First-principles data

DD-RSH-CAM predicts that hydrogen at the oxygen position (H_O) in ferroelectric orthorhombic zirconia (on the 4a site with 3 Zr + 1 O neighbours at a mean 2.23 Å) has a dNN(H–Zr) at q = +1 of 2.12 Å, a hydrogen displacement from the lattice site in the +1 charge state of 0.06 Å, a dNN(H–Zr) at q = -1 of 2.06 Å and a hydrogen displacement from the lattice site in the -1 charge state of 0.46 Å.
DFT-HSE06 gives H on O's site in HfZrO4 in Cmmm (on the 4g site with 1 Hf + 2 Zr neighbours at a mean 2.10 Å) (remark: this charge state isn't settled) a dNN(H–Zr) at q = -2 of 2.03 Å, a hydrogen displacement from the lattice site in the -2 charge state of 0.49 Å, a dNN(H–Zr) at q = -3 of 2.01 Å and a hydrogen displacement from the lattice site in the -3 charge state of 0.70 Å.